When Ag5Cu (space group Pmmm) is calculated with r2SCAN, the calculated band gap Eg is 0.0 eV.

We ran revTPSS on PtSiP2 (space group P-4m2) and found that its calculated band gap Eg is 0.0 eV.

When Ti4CoIrAl4 (space group P-1) is calculated with PBEsol+SOC, the calculated band gap Eg is 0.0 eV.

We ran LDA+U on MgAu2SnSe3Te (space group Cm) and found that its calculated band gap Eg is 0.0 eV.